According to CCSD(T) with a fixed core hole on r2SCAN+rVV10 geometries, a C atom (bonded to 2 H and 2 F) of gaseous difluoromethane (CH2F2) (gas phase, single molecule) has a core-level C 1s binding-energy shift (relative to C bonded to 4 H in gaseous CH4) of 5.53 eV.